{"formula": "(101̄0) Ti₆Bi₂As surface", "sg": "#189", "case": "terminated by Ti over Bi", "xc": "r²SCAN", "half the trace of the surface stress tensor (tensile positive) [N/m]": 1.5}
{"formula": "(110) Sn₃BiAs₄ surface", "sg": "#65", "case": "terminated by a half layer of SnBi over 2 As", "xc": "r2SCAN+rVV10", "half the trace of the surface stress tensor (tensile positive) [N/m]": 0.6}
{"formula": "(010) Ba₂CrO₄ surface", "sg": "#14", "case": "terminated by a half layer of Ba₂O₂ over Ba, pattern: 1 of 2 that end so", "xc": "r2SCAN+U", "half the trace of the surface stress tensor (tensile positive) [N/m]": 0.6}
{"formula": "(001) Zr₂Ni₂GaBi surface", "sg": "#122", "case": "terminated by a half layer of Ni over Zr", "xc": "r²SCAN", "half the trace of the surface stress tensor (tensile positive) [N/m]": 1.5}
{"formula": "Ba6O5F", "sg": "C2/m", "case": "(131) surface, ending in Ba6O5F over Ba6O5F", "xc": "r²SCAN", "half the trace of the surface stress tensor (tensile positive) [N/m]": 1.5}
{"formula": "(100) Nb₅Pd₄P₄ surface", "sg": "#87", "case": "terminated by P over Nb and NbPd", "xc": "r²SCAN", "half the trace of the surface stress tensor (tensile positive) [N/m]": 2.2}
{"formula": "(010) Ca₂MgSb₂ surface", "sg": "#36", "case": "terminated by Ca over Sb", "xc": "r2SCAN+rVV10", "half the trace of the surface stress tensor (tensile positive) [N/m]": -0.4}
{"formula": "bismuth niobate (BiNbO₄)", "sg": "#15", "case": "(111̄) face, terminated by O (out of BiO) over Bi (out of BiO) and O", "xc": "r²SCAN", "half the trace of the surface stress tensor (tensile positive) [N/m]": -0.6}
{"formula": "(011) C₂₈H₂₆Mn₂N₄O₁₀ surface", "sg": "#2", "case": "terminated by H (out of CH) over 2 H (out of C₃H₃O), 2 H, a half layer of C, C₃HO (out of C₃H₃O), H, C (out of CH) and CHNO", "xc": "r2SCAN+rVV10", "half the trace of the surface stress tensor (tensile positive) [N/m]": 0.2}
{"formula": "(100) Ba₃LaPt₂O₉ surface", "sg": "#15", "case": "terminated by 2 O over O", "xc": "r²SCAN", "half the trace of the surface stress tensor (tensile positive) [N/m]": -0.3}
{"formula": "zirconium selenite (Zr(SeO₃)₂)", "sg": "#14", "case": "(001) face, terminated by Se (out of SeO) over O, O (out of SeO), O, Zr, O, SeO, O, O, SeO and O", "xc": "r²SCAN", "half the trace of the surface stress tensor (tensile positive) [N/m]": 0.0}
{"formula": "(001) NiRhP surface", "sg": "#129", "case": "terminated by Rh over P", "xc": "r²SCAN", "half the trace of the surface stress tensor (tensile positive) [N/m]": 4.4}
{"formula": "zinc metaborate (ZnB₂O₄)", "sg": "#15", "case": "(100) face, terminated by B over 2 O", "xc": "r²SCAN", "half the trace of the surface stress tensor (tensile positive) [N/m]": 1.3}
{"formula": "beta-tungsten oxide (W₁₀O₂₉)", "case": "(001) face, terminated by WO over O", "xc": "r²SCAN", "half the trace of the surface stress tensor (tensile positive) [N/m]": 2.7}
{"formula": "RbVP2S7", "sg": "C2", "case": "(001) surface, ending in half a plane of Rb over S", "xc": "r2SCAN+rVV10", "half the trace of the surface stress tensor (tensile positive) [N/m]": -0.1}
{"formula": "(101) Sr₃Nb₂O₇ surface", "sg": "#139", "case": "terminated by a half layer of Sr over O, Sr and O", "xc": "r²SCAN", "half the trace of the surface stress tensor (tensile positive) [N/m]": 1.0}
{"formula": "molybdenum dinitride (MoN₂)", "sg": "#194", "case": "(0001) face, terminated by N over Mo", "xc": "r²SCAN", "half the trace of the surface stress tensor (tensile positive) [N/m]": -3.6}
{"formula": "DyAgPb", "sg": "P63mc", "case": "(10-10) surface, ending in half a plane of Dy over AgPb", "xc": "r²SCAN", "half the trace of the surface stress tensor (tensile positive) [N/m]": -0.6}
{"formula": "(100) Mg₄NiPt₃ surface", "sg": "#139", "case": "terminated by Mg₄NiPt₃ over Mg₄NiPt₃", "xc": "r²SCAN", "half the trace of the surface stress tensor (tensile positive) [N/m]": 1.9}
{"formula": "(100) Ba₂CaReO₆ surface", "sg": "#2", "case": "terminated by a half layer of Ca over BaO₂", "xc": "r²SCAN", "half the trace of the surface stress tensor (tensile positive) [N/m]": 0.4}
{"formula": "Sc2Fe3Al", "sg": "P63/mmc", "case": "(0001) surface, ending in half a plane of Al over Sc", "xc": "r²SCAN", "half the trace of the surface stress tensor (tensile positive) [N/m]": 2.8}
{"formula": "(100) cubic Laves phase ZrFe₂ surface", "case": "terminated by a half layer of Zr over 2 Fe", "xc": "r²SCAN", "half the trace of the surface stress tensor (tensile positive) [N/m]": 1.6}
{"formula": "B6C", "sg": "R-3m", "case": "(0001) surface, ending in 3 B over C", "xc": "r²SCAN", "half the trace of the surface stress tensor (tensile positive) [N/m]": -0.3}
{"formula": "europium dicarbide (EuC₂)", "sg": "#139", "case": "(101) face, terminated by a half layer of C over a half layer of C and Eu", "xc": "r²SCAN", "half the trace of the surface stress tensor (tensile positive) [N/m]": -0.7}
{"formula": "(110) L21 Cu₂ZrIn surface", "case": "terminated by Cu₂ZrIn over Cu₂ZrIn", "xc": "r²SCAN", "half the trace of the surface stress tensor (tensile positive) [N/m]": 2.3}
{"formula": "(100) B2 TiPt surface", "case": "terminated by a half layer of Pt over Ti", "xc": "r²SCAN", "half the trace of the surface stress tensor (tensile positive) [N/m]": 3.9}
{"formula": "(100) AuIn₅Te₈ surface", "sg": "#5", "case": "terminated by InTe₂ over Te", "xc": "r2SCAN+rVV10", "half the trace of the surface stress tensor (tensile positive) [N/m]": 0.4}
{"formula": "AlB2-type MnB2", "sg": "P6/mmm", "case": "(10-11) surface, ending in B over Mn", "xc": "r²SCAN", "half the trace of the surface stress tensor (tensile positive) [N/m]": 4.4}
{"formula": "(101̄0) PbTaS₂ surface", "sg": "#194", "case": "terminated by a half layer of Pb₂S₄ over Ta", "xc": "r²SCAN", "half the trace of the surface stress tensor (tensile positive) [N/m]": -0.4}
{"formula": "nickel monoboride (NiB)", "sg": "#141", "case": "(110) face, terminated by NiB over NiB", "xc": "r²SCAN", "half the trace of the surface stress tensor (tensile positive) [N/m]": 5.6}
{"formula": "(100) Sr₂CuMnO₃S surface", "sg": "#129", "case": "terminated by Sr₂CuMnO₃S over Sr₂CuMnO₃S", "xc": "r²SCAN", "half the trace of the surface stress tensor (tensile positive) [N/m]": 0.8}
{"formula": "Zn2SnSiAs4", "sg": "I-42m", "case": "(110) surface, ending in half a plane of Zn over As", "xc": "r²SCAN", "half the trace of the surface stress tensor (tensile positive) [N/m]": 0.4}